Simulation summary

[HSE06] 2H-aluminium nitride, Cd on the Al site (Cd_Al), q = -1 (remark: from a small supercell, whose images affect the defect strongly): radial distance R of the 3 nearest N atoms from Cd = 2.15 Å, Cd–N stretching force constant for the 3 nearest N neighbors = 8.6 eV/Å², separation between cadmium and its 4th closest neighboring nitrogen atom = 2.18 Å, Cd–N stretching force constant for the 4th nearest N atom = 7.0 eV/Å²